We ran r2SCAN meta-GGA on hexagonal LaAuSn in P6_3mc, no. 186 and found that its heat of formation is -0.96 eV/atom. When L10 PtHg is calculated with r2SCAN meta-GGA, the compression modulus is 164 GPa. When trigonal PbGe2O6 in P321, no. 150 is calculated with r2SCAN meta-GGA, the compression modulus is 202 GPa. When monoclinic Mo2O5 in Pc, no. 7 is calculated with r²SCAN+U, the calculated density is 3.66 g/cm^3.